Simulation summary

## BaMnAs₂O₈(100) (C2/m), 4.0 Å thick
r²SCAN results
remark: not the ground state
γ_surf: 1.5 J/m²

## RuOs₃P₂O₁₀ (C2/m)
PBEsol results
ΔEf: -1.0 eV/atom

## TaPt (P4/mmm), (110) surface, 13.8 Å film
r²SCAN+SOC results
density of states N(E) averaged over approximately EF ± 0.2 eV: 0.701 states/eV per atom

## Ti2Ru3Ga (P-3m1), Ge substituting for Ga, 1 in 6
r²SCAN+SOC results
density of states N(E) averaged over approximately EF ± 0.4 eV: 0.489 states/eV per atom

## TiTaNb₆ (Amm2), neutral H interstitial (Hᵢ), 32 atoms per supercell
HSE06 results
density of states N(E) averaged over approximately EF ± 0.4 eV: 1.087 states/eV per atom

## ordered Ga₀.₅Al₀.₅Te₀.₂₅Se₀.₇₅ (P3m1), neutral Al vacancy (VAl) (site 2 of 4), 48-atom cell, chemical potentials of the pure elements
vdW-DF2 results
remark: doubtful: it includes the strain energy of another functional's geometry
E_f: 2.8 eV

## YAgSSe (R-3m)
PBEsol results
remark: without LO-TO splitting
highest phonon wavenumber at q = 0 (without LO–TO splitting): 297 cm⁻¹

## LiAlSe2 (I-42d)
r²SCAN results
volume: 23 Å³/atom

## FeCo3Ni2 (P3m1)
PBEsol results
magnetic moment per atom: 1.4 μ_B/atom

## Pt₄Cu₅Ge (P-1)
HSE06 results
density of states N(E) averaged over approximately EF ± 0.4 eV: 0.232 states/eV per atom

## HfZrSn(001) (Pnma), 13.6 Å thick
HSE06 results
density of states N(E) averaged over approximately EF ± 0.2 eV: 0.644 states/eV per atom

## ordered BaCuCrTe₀.₅S₂.₅ (Pm)
HSE06 results
remark: doubtful: it includes the strain energy of another functional's geometry
mixing energy relative to BaCuCrTe₃ and BaCuCrS₃ in the P21/m structure: 46.32 meV/atom

## corundum-type Ga₂O₃, Pd incorporated on the Ga sublattice (PdGa), sublattice concentration 1/16
r²SCAN results
substitution energy: 4.9 eV

## NbVO5 (Pnma), C substituting for O (site 3 of 4), 1 in 20
r²SCAN results
substitution energy: 7.8 eV

## Cu10Sn3 (P63/m), Sb substituting for Sn, 1 in 6
r²SCAN results
lattice parameter along the a axis: 7.303 Å
c-axis length: 7.851 Å
average nearest-neighbor distance at the 13-coordinate dopant site: 2.792 Å
change in cell volume per atom: 0.548 %

## TaVFe (Imma)
r²SCAN+rVV10 results
volume: 14 Å³/atom

## ordered TiPtCuIn₀.₅Al₀.₅ (P-4m2), Nb incorporated on the Ti sublattice (NbTi) (14-fold site), sublattice concentration 1/8
r²SCAN results
density of states N(E) averaged over approximately EF ± 0.4 eV: 0.362 states/eV per atom

## ordered Mg₀.₂₅Zn₀.₂₅Hg₀.₅Se₀.₂₅Te₀.₇₅ (Pmm2)
MACE-MPA-0 (machine-learned potential) results
shear modulus (VRH average): 14.95 GPa
VRH Young's modulus: 39.55 GPa
Γ-point frequency of the computational cell's topmost phonon branch: 245.7 cm⁻¹
mixing energy relative to MgZn₃SeTe₃ and MgHg₃SeTe₃ in the Pmm2 structure: 8.227 meV/atom
Voigt-Reuss-Hill Poisson ratio ν_VRH: 0.323
vL (polycrystal): 3.084 km s⁻¹

## ZnSe (Pmmn), (100) surface, 8.0 Å film
HSE03 results
calculated bandgap: 2.7 eV
experimental value: bulk ZnSe (F-43m): band gap 2.7 eV (bulk)

## BaGa₂Si₂(110) (Cmcm), 11.9 Å thick
BEEF-vdW results
remark: doubtful: it includes the strain energy of another functional's geometry
γ_surf: 0.8 J/m²

## Pd₄Fe₇PtCo₄Ni₄ (I4mm)
EAM (force field) results
volume: 12 Å³/atom

## YPo(001) (Fm-3m), 12.5 Å thick
LDA results
calculated bandgap: 0.0 eV

## La₉ScSn₂ (P4/mmm), Al incorporated on the Sn sublattice (AlSn), sublattice concentration 1/4
HSE06 results
density of states N(E) averaged over approximately EF ± 0.4 eV: 1.052 states/eV per atom

## TaZn7 (Fm-3m), neutral O interstitial, 32-atom cell, Ta-rich
OFR2 results
remark: doubtful: it includes the strain energy of another functional's geometry
E_f: -0.1 eV